Computed values

a single Ag adatom at a B step (with a triangular microfacet) of Cu(111) / transition-state theory on PBEsol with r²SCAN+rVV10's prefactor (remark: the same calculation in r2SCAN+rVV10 missed its lab check on barriers; only a scale, as the barrier is under 3 kT) / terrace hopping rate per path at 25 °C: 2.2e+11 s⁻¹ / terrace hopping rate per path at 100 °C: 3.1e+11 s⁻¹ / terrace hopping rate per path at 250 °C: 4.6e+11 s⁻¹ / terrace hopping rate per path at 400 °C: 5.7e+11 s⁻¹